We ran GGA-PBEsol on cubic double perovskite TaAlSr₂O₆ (under uniaxial strain of -1.2% in the [001] direction) (remark: without LO-TO splitting) and found that its highest zone-center phonon is 868 cm⁻¹. We ran GFN1-xTB (tight binding) on Nb in Fddd (+1.5% biaxial strain in the (010) plane, other dimensions held) (remark: doubtful: it relaxed to a cell whose proportions differ from the given one's by over 8%; without LO-TO splitting) and found that its highest zone-center phonon is 96 cm⁻¹. When rhombohedral CS₁₄ in #166 (under 4.5 GPa pressure) is calculated with HSE06+D3, the calculated band gap is 3.29 eV. When Cd5ZnS4Te2 in P3m1 is calculated with PET-OMat-S (machine-learned potential), the bulk modulus is 46 GPa. When trigonal Pd-Au-Sn compound Pd₃AuSn₂ in #164 is calculated with GGA-PBEsol, the resistivity times mean free path, ρλ (along c) is 16.71 10⁻¹⁶ Ω m². We ran r²SCAN on tetragonal lead cadmium selenide PbCd₃Se₄ in #121 and found that its electron effective mass is 0.51 electron masses. When trigonal Al₃GaSbAs₃ in #156 is calculated with GFN1-xTB (tight binding) (remark: without LO-TO splitting), the highest zone-center phonon is 386 cm⁻¹. When orthorhombic lead titanium tin oxide PbTi₂SnO₆ in #38 (under biaxial strain of +2.4% in the (001) plane) is calculated with r²SCAN, the strain normal to the (001) plane is -5.809 %. When trigonal Pb₂SiGe₃ in #156 is calculated with PET-OMat-S (machine-learned potential), the bulk modulus is 43 GPa. When InGaAlAs3 in Cc is calculated with GGA-PBEsol (remark: without LO-TO splitting), the highest zone-center phonon is 351 cm⁻¹. We ran HSEsol on trigonal Zn₂CdS₂Se in #156 and found that its calculated smallest direct gap is 2.150 eV. We ran HSE on Zn4SSeTe2 in R3m and found that its lowest optical phonon at the zone centre (negative if imaginary) is 37.51 cm⁻¹. We ran GW (G₀W₀@HSE06) on tetragonal Cu₂MgGeSe₄ in #121 (under uniaxial strain of -3% in the [001] direction) and found that its calculated band gap is 1.32 eV. When trigonal Ti₅S₂Se₆Te₂ in #156 is calculated with rVV10, the lowest optical phonon at the zone centre (negative if imaginary) is 15.43 cm⁻¹. When L10 AuCu in P4/mmm (-2.4% uniaxial strain along [001]) is calculated with GW (G₀W₀@PBE) (remark: doubtful), the mean Fermi velocity is 10.70 10⁵ m/s. When BeMg2Zn2Te5 in R3m is calculated with PET-OMat-S (machine-learned potential), the shear modulus (Hill average) is 17.64 GPa, the Young's modulus (Hill average) is 46.09 GPa, the elastic constant C11 is 64.56 GPa, the elastic constant C12 is 26.23 GPa, the elastic constant C13 is 23.91 GPa and the elastic constant C33 is 81.31 GPa.